1. CH₃C + O → CH₂C + OH reaction with all species adsorbed on Mo(110): optB88-vdW//rev-vdW-DF2 (remark: the same calculation in rev-vdW-DF2 missed its lab check) E_act vs. separately adsorbed reactants 1.67 eV
2. reaction Ru(cymene)(tmm)* + O* → Ru(cyclo[C(C(CH3)2)CHCHC(CH3)CHCH])(tmm)* + OH* on Ru(0001), cymene: p-cymene, tmm: trimethylenemethane: optB88-vdW//rev-vdW-DF2 (remark: the same calculation in rev-vdW-DF2 missed its lab check; only an estimate, as no saddle converged) E_act vs. separately adsorbed reactants 1.43 eV